Simulation summary

Crystal  Symmetry  Case  Theory  Remark  Result
wurtzite gallium nitride  -  Zn_Ga-In_Ga associate  HSE06  shallow levels aren't counted  upper limit of the stable charge-state range 0 e; min. stable charge state -1 e
baddeleyite-type hafnia  -  Y_Hf-S_O associate  HSE06  S_O–Y_Hf(+7) may not be converged; a level of S_O–Y_Hf may be missing; shallow levels aren't counted  upper limit of the stable charge-state range 7 e
4H-silicon carbide  -  V_Si-Ga_Si associate  HSE06  Ga_Si–v_Si(0) can rearrange into a lower defect; Ga_Si–v_Si can rearrange into a lower defect; shallow levels aren't counted  upper limit of the stable charge-state range 0 e
monoclinic zirconium dioxide  -  Fᵢ-Y_Zr associate  HSE06  Y_Zr–F_i(0) can rearrange into a lower defect; the host may rearrange around Y_Zr–F_i(0); Y_Zr–F_i can rearrange into a lower defect; shallow levels aren't counted  upper limit of the stable charge-state range 0 e
silicon-I  -  V_Si  HSE06  shallow levels aren't counted  upper limit of the stable charge-state range 2 e
β-gallium(III) oxide  No. 12  Li_Ga-Be_Ga associate  HSE06  the host may rearrange around Be_Ga–Li_Ga(+2); shallow levels aren't counted  upper limit of the stable charge-state range 2 e
alpha-aluminum oxide  No. 167  Oᵢ-Cl_O associate  HSE06  Cl_O–O_i(+5) can rearrange into a lower defect; Cl_O–O_i(+5) has rearranged away from the named sites; Cl_O–O_i(+5) may not be converged; shallow levels aren't counted  upper limit of the stable charge-state range 5 e